Computed values

crystal, symmetry, case, theory, computed Eg (direct) [eV]
ordered Sc0.5Al0.5N, "P3m1, No. 156", pressure: 3 GPa, LAK, 3.838